Computed values

Task: estimate the HSE06 hybrid DFT result for the Hg(Hf) defect in m-HfO₂ (charge -3, spin 1/2, about C1 symmetry, nucleus: O with 3 Hf at 2.07 to 2.16 Å, 2.64 Å from the atom with the most spin) (remark: this charge is never the stable one).
Answer: PAW-sphere p spin population of the atom 0.023 electrons

Task: estimate the RPBE//rev-vdW-DF2 result for the reaction CH3OH* → CH3* + OH* on Rh(211) precovered with 1.7 hfac per nm² (1.78 nm² cell, hfac: hexafluoroacetylacetonate) (remark: the layer has a lower arrangement that the search missed; the search may have missed a lower arrangement of the layer).
Answer: activation energy from the adsorbed reactant 1.57 eV and Ea of the reverse step, with the products adsorbed apart as the reference 2.13 eV